Calculated properties

r2SCAN run on ilmenite-type VCuO3 (space group R-3, No. 148) finished: adhesion work on the Pd(001) surface (r2SCAN meta-GGA) = 1.02 J/m²
r2SCAN run on CuBa2O2Se (space group P4/mmm, No. 123) finished: adhesion work on the Pd(001) surface (r2SCAN meta-GGA) = 1.96 J/m²
r2SCAN run on ZrLa2O5 (space group Pnma, No. 62), partner: Pd(001) finished: adhesion work on the Pd(001) surface (r2SCAN meta-GGA) = 0.97 J/m², W_ad/W_coh with Pd(001) (r2SCAN) = 0.28, r2SCAN interface energy with Pd(001) = 1.59 J/m²
r2SCAN run on MgSr2TeO6 (space group C2/m, No. 12) finished: adhesion work on the Pd(001) surface (r2SCAN meta-GGA) = 0.67 J/m², r2SCAN interface energy with Pd(001) = 2.54 J/m², W_ad/W_coh with Pd(001) (r2SCAN) = 0.19